Q: What does PBEsol give for a neutral vacancy on the iridium sublattice (site 2 of 2) in Zr2CrIr2CuAl2 (space group #115) (periodic cell with 32 atoms)?
A: The DOS within ~0.4 eV of EF is 0.537 states/eV per atom, the spin polarization near the Fermi level is -27.18 %, the total spin moment per cell is 6.63 Bohr magnetons and the maximum atom-resolved spin moment is 2.662 Bohr magnetons.

Task: estimate the SCAN+rVV10 result for a neutral Si vacancy (8-fold site) in Sc3Si5 (space group P1) (32-atom cell).
Answer: DOS within ~0.4 eV of EF 0.349 states/eV per atom